formula & symmetry & case & theory & remark & relative energy vs. the Fm-3m polymorph [meV atom⁻¹] \\
\hline
potassium hexafluoroaluminate & Fm-3m & started as Immm & WC & doubtful: it includes the strain energy of another functional's geometry & 0.05 \\
Zn-Pd-In compound ZnPd2In & P6_3/mmc & - & GAM & - & 277.2 \\
Fe-Zn compound Fe3Zn & I4/mmm & - & WC & doubtful: it includes the strain energy of another functional's geometry & -17.87 \\
Ba2LuRuO6 & Fm-3m & started as P-1 & GGA-PBEsol & not the ground state & 0.02 \\
Sr2MnNbO6 & I4/m & - & AM05 & doubtful: it includes the strain energy of another functional's geometry & -9.42 \\